Calculated properties

Q: What does r2SCAN+rVV10 give for an O vacancy plus N close to the interface between amorphous Al₂O₃ and a MoS₂ monolayer (depth in a-Al₂O₃ = 1.5 Å, relative to interface 1) (remark: one site in one model; the same calculation in HSE06 missed its lab check)?
A: The transition level above valence band of monolayer MoS2 (0/-1) is 1.58 eV.

Task: estimate the TASK result for a terminal O atom attached to only one Si near the a-SiO₂/monolayer MoS₂ heterointerface (depth in a-SiO₂ = 3.4 Å, relative to interface 2) (remark: one site in one model; the same calculation in HSE06 missed its lab check).
Answer: transition level above valence band of monolayer MoS2 (0/-1) 0.23 eV

Q: What does TASK give for V_Mo near the a-HfO₂/1L-MoS₂ interface (3.0 Å from interface 1 on the monolayer MoS₂ side, 6-fold S-coordinated site) (remark: one site in one model; one charge is only metastable; the carrier is trapped on other atoms nearby; not converged with the cell's size; the same calculation in HSE06 missed its lab check)?
A: The transition level above valence band of monolayer MoS2 (-2/-3) is 2.15 eV.